Crystal & Space group & Case & Functional & Site spin magnetisation (Voronoi-cell integration) [electrons] \\
\hline
monoclinic HfO₂ & P2₁/c, #14 & Ta–Zr complex (Ta_Hf–Zr_Hf), charge -1, spin 1, about C1 symmetry, nucleus: Hf with 7 O at 2.06 to 2.25 Å, 3.39 Å from the atom with the most spin & PBEsol on HSE06 geometries & 0.022 \\
3C-SiC & F-43m & Ga on Si's site, 3C polytype, charge 0, spin 1/2, about C3v symmetry, nucleus: C with 4 Si at 1.88 to 1.89 Å, 6.31 Å from the atom with the most spin, mean of 3 alike & r2SCAN on HSE06 geometries & 0.016 \\